Computed values

Calculations on the hexagonal Sn2Pd6Si (10-10) surface (P-62m) (12.0 Å film) with HSE06 hybrid DFT yield an electronic density of states near the Fermi level (within about 0.2 eV) of 0.232 states/eV per atom.

With HSE06 hybrid DFT, we obtain for the orthorhombic titanium monosilicide (010) surface (Cmcm) (9.3 Å film) an electronic density of states near the Fermi level (within about 0.2 eV) of 0.513 states/eV per atom.

With HSE06 hybrid DFT, we obtain for a substitutional copper impurity at the germanium site (CuGe) in a sheet of germanium monosulfide (1 in 16) (remark: doubtful) an ionisation energy of 6.9 eV.

With HSE06 hybrid DFT, we obtain for the tetragonal AlCu2 (001) surface (I41/amd) (5.6 Å film) an electronic density of states near the Fermi level (within about 0.2 eV) of 0.332 states/eV per atom.

With r2SCAN meta-GGA, we obtain for a neutral B vacancy (next to 4 P) in AlB3P3As (Pm) (32-atom cell) an average displacement of first-nearest-neighbor atoms away from the defect site of -0.010 angstrom and a maximum host-atom displacement Δr_max of 0.452 angstrom.

With r2SCAN+SOC, we obtain for a neutral vacant arsenic site (VAs) (site 1 of 2) in rhombohedral La8As4PSe3 (R-3m) (32-atom cell, from the pure elements) (remark: doubtful: it includes the strain energy of another functional's geometry) an energy of formation of 4.3 eV.

With HSE06 hybrid DFT, we obtain for the rhombohedral Sn4AuNi2 (11-20) surface (R-3m) (6.3 Å film) a theoretical band-gap energy of 0.0 eV.

Calculations on the orthorhombic TiSc2O5 (001) surface (Cmcm) (5.0 Å film) with r2SCAN+D3(BJ) yield an ionisation energy of 5.2 eV.

Calculations on a (11-20) film of Ba2AgSi (about 9 Å thick (on the ordered crystal's own axes)) with r2SCAN meta-GGA (remark: doubtful: a missing or small moment may come from starting with too little spin, or none) yield an electronic density of states near the Fermi level (within about 0.2 eV) of 0.623 states/eV per atom.

Calculations on a substitutional lithium impurity at the magnesium site (LiMg) in tetragonal Sn2YMg (P4/mmm) (1 in 8) with HSE06 hybrid DFT yield a substitutional energy of -0.3 eV.

Calculations on a substitutional scandium impurity at the niobium site (ScNb) in monoclinic Mo2Nb2C3 (C2/m) (1 in 8) with MS-B86bl (remark: doubtful: it includes the strain energy of another functional's geometry) yield a substitutional energy of -0.8 eV.

With MS1, we obtain for Sc9Ni3PtAu5 (Cm) (close pair) (remark: doubtful: the cells may differ in a second way, such as a distortion that only some of them made, so their differences needn't come from the stated change) an electronic density of states near the Fermi level (within about 0.4 eV) of 0.626 states/eV per atom.

Calculations on a neutral vacant ruthenium site (VRu) in cubic RuCrTa2 (Fm-3m) (32-atom cell, from the pure elements) with HSE06 hybrid DFT (remark: doubtful: it includes the strain energy of another functional's geometry) yield an energy of formation of 4.0 eV.

With v2-sregTM, we obtain for a 2D sheet of orthorhombic boron monoselenide (Fmm2) (4 layers) an E_vac − E_CBM of 3.1 eV.

With HSE03, we obtain for neutral interstitial indium (In(i)) in tetragonal In3CuAg12 (P4/mmm) (32-atom cell) an electronic density of states near the Fermi level (within about 0.4 eV) of 0.256 states/eV per atom.

With PET-OMAD-S (machine-learned potential), we obtain for Zn substituting for Ga in YRhGa (Pnma) (1 in 8) a substitutional energy of 0.6 eV.